Simulation summary

Ge3Si in P21/m; CHGNet 0.3.0 (machine-learned potential) (remark: without LO-TO splitting); highest zone-center phonon frequency 415 cm-1
Pd4Ag3Al in I4/mmm; DFT (PBEsol) (remark: without LO-TO splitting); highest zone-center phonon frequency 248 cm-1
NbS2, sheet; GFN1-xTB (tight binding) (remark: without LO-TO splitting); highest zone-center phonon frequency 357 cm-1
Ti4Ru3 in R-3; PET-OMat-S (machine-learned potential) (remark: without LO-TO splitting); highest zone-center phonon frequency 317 cm-1
Co3 Pt2 in P-3m1, #164; SevenNet-0 (machine-learned potential) (remark: without LO-TO splitting); highest zone-center phonon frequency 237 cm-1
Ag6 Ca1 Si2 in P4/mmm, #123; PET-OMAD-S (machine-learned potential) (remark: without LO-TO splitting); highest zone-center phonon frequency 431 cm-1
Co1 Ga1 Ni2 in P4/mmm, #123, biaxially strained by -1% in the (001) plane; DFT (PBEsol) (remark: without LO-TO splitting); highest zone-center phonon frequency 293 cm-1
B2 AgCd, ε_biax = +2.25% in the (001) plane, all other strains zero; DFT (PBEsol) (remark: without LO-TO splitting); highest zone-center phonon frequency 124 cm-1
Gd2 In1 Zn2 in P4/mbm, #127; DFT (PBEsol) (remark: without LO-TO splitting); highest zone-center phonon frequency 203 cm-1
Fe6Al2PN in C2/m; PET-OMat-S (machine-learned potential) (remark: without LO-TO splitting); highest zone-center phonon frequency 542 cm-1
Hf1 U2 in P6/mmm, #191; DFT (PBEsol) (remark: without LO-TO splitting); highest zone-center phonon frequency 145 cm-1
Ag5 Cl1 S2 in C2/m, #12; PET-OMat-S (machine-learned potential) (remark: without LO-TO splitting); highest zone-center phonon frequency 271 cm-1